With HSE06 on r2SCAN geometries, we obtain for an O atom (bonded to 1 In, 1 Ga and 2 Zn; 3.12 Å from the defect) at interstitial H (charge -1; as H on metal; nearest metals Zn at 1.6 Å, Zn at 1.8 Å, Ga at 2.8 Å, Ga at 3.0 Å and In at 3.1 Å) in amorphous InGaZnO4 (cooled at 3 K/ps) (remark: such values missed their lab check; a learned potential made the glass; usually not the lowest form at this charge) a C_Q (e²qQ/h) of ¹⁷O of -3.71 MHz.